Calculated properties

At the HSE06 level, the Y_Hf-Zr_Hf complex in ferroelectric orthorhombic hafnia (charge 0, spin 1/2, about C1 symmetry, nucleus: Hf with 7 O at 2.02 to 2.22 Å, 2.2 Å from the atom with the most spin) (remark: the electron may be partly the host's own) shows an atomic spin population (Voronoi partitioning) of -0.019 electrons, a Ns↑ − Ns↓ in the atom's PAW sphere of -0.001 electrons, an integrated p spin density inside the atomic PAW sphere of -0.001 electrons and a d-orbital spin population in the atom's PAW sphere of -0.018 electrons.